Formula & Space group & System & Theory & Result \\
\hline
Zn2SnS4 & I-42m, tetragonal & - & r²SCAN & calculated band gap 2.15 eV \\
Sr2LuPaO6 & P21/c, monoclinic & - & r²SCAN & density 7.38 g/cm³; energy above competing phases -28 meV/atom; cohesive energy 6.78 eV/atom \\
Mg3Ga2S6 & R3, rhombohedral & temperature: 300 & Boltzmann equation in PET-MAD, on a structure that the potential relaxed and DFT didn't & share of the lattice thermal conductivity that is tunnelling between modes at 300 K by the Boltzmann equation in a learned potential 2.07 %; share of the heat-carrying phonons' scattering that is by four-phonon collisions at 300 K by the Boltzmann equation in a learned potential 6.3 %; free path beyond which half of the heat is carried at 300 K by the Boltzmann equation in a learned potential 94.6 nm; lattice thermal conductivity along a at 300 K by the Boltzmann equation in a learned potential 6.72 W/(m K); lattice thermal conductivity along b at 300 K by the Boltzmann equation in a learned potential 6.72 W/(m K); lattice thermal conductivity along c at 300 K by the Boltzmann equation in a learned potential 6.77 W/(m K) \\
double perovskite Ba2NiMoO6 & Fm-3m, cubic & - & r²SCAN+U with independent particles and r²SCAN+U's gap, at 589 nm & birefringence at 589 nm, if that lies below the direct gap 0.001; refractive index at 589 nm, if that lies below the direct gap 2.59 \\
GaMoO4 & I41md, tetragonal & - & r²SCAN+U, with HSE06's ε∞ & largest coupling of a longitudinal thickness vibration 7.9 %; largest longitudinal piezoelectric voltage coefficient 41.4 mV m/N; largest harvesting figure e31,f²/ε 2.9 GPa; largest coupling of a shear thickness vibration 2.2 % \\
Ba3GaN3 & P63/m & - & r²SCAN & electronic permittivity 6.81; lowest optical vibration at Γ 67 cm⁻¹; highest vibration at Γ, with the longitudinal shift 583 cm⁻¹; lowest polar vibration 102 cm⁻¹; static birefringence 0.273 \\
FeCoNi3 & Cmcm & - & r²SCAN & magnetic moment 1.39 μB per atom \\
CaSiTeO6 & P312, trigonal & - & r²SCAN & bulk modulus 130 GPa; shear modulus 71 GPa; Young's modulus 180 GPa \\
Ca2La & Cmcm, orthorhombic & - & r²SCAN & density 2.94 g/cm³; energy above competing phases 16 meV/atom; cohesive energy 2.68 eV/atom; states at Fermi level 0.78 per eV per atom \\
Gd3SbO7 & Cmcm & (011) surface & r²SCAN & surface energy 1.04 J/m² \\
Hf4ZrC4 & C2/m, monoclinic & - & r²SCAN, harmonic & lowest optical phonon at Γ (negative if imaginary) by r2SCAN 122 cm⁻¹; highest phonon at Γ without the LO shift by r2SCAN 658 cm⁻¹; lowest phonon among the waves that double the cell (negative if imaginary) by r2SCAN 69 cm⁻¹; most imaginary phonon (negative, or 0 if there is none) by r2SCAN 0 cm⁻¹; top of the phonon spectrum by r2SCAN 658 cm⁻¹; mean phonon frequency by r2SCAN 340 cm⁻¹ \\
InSiS3 & R-3, rhombohedral & - & r²SCAN+rVV10 & density 3.65 g/cm³; energy above competing phases -4 meV/atom; cohesive energy 4.08 eV/atom \\
Y6Al2N & Fm-3m & - & PBEsol & logarithmic mean energy of the phonons that couple 18.5 meV; London penetration depth without defects 91 nm; coherence length without defects 991 nm; product of λ and the phonons' mean square energy 273 meV² \\
LuVO3 & Pnma, orthorhombic & - & r²SCAN+U with independent particles and r²SCAN+U's gap & spread of the onset of absorption between polarisations 0.41 eV; electronic permittivity by independent particles 5.67; absorption coefficient at 589 nm 4.26 per μm; limiting solar efficiency of a film 50 nm thick 8.9 % \\
Lu2O2(O2) & C2/m, monoclinic & temperature: 300, mass of: Lu, mass: 87.6 & Boltzmann equation in r²SCAN, with Lu's mass set to 87.6 & share of the lattice thermal conductivity that is tunnelling between modes at 300 K by the Boltzmann equation in r2SCAN, with one element's mass changed 0.74 %; share of the heat-carrying phonons' scattering that is by four-phonon collisions at 300 K by the Boltzmann equation in r2SCAN, with one element's mass changed 2.7 %; free path beyond which half of the heat is carried at 300 K by the Boltzmann equation in r2SCAN, with one element's mass changed 57.6 nm; lattice thermal conductivity along a at 300 K by the Boltzmann equation in r2SCAN, with one element's mass changed 24.29 W/(m K); lattice thermal conductivity along b at 300 K by the Boltzmann equation in r2SCAN, with one element's mass changed 23.17 W/(m K); lattice thermal conductivity along c at 300 K by the Boltzmann equation in r2SCAN, with one element's mass changed 19.59 W/(m K) \\
PbTe2 & I4/mcm & - & r²SCAN & magnetic moment 0.00 μB per atom \\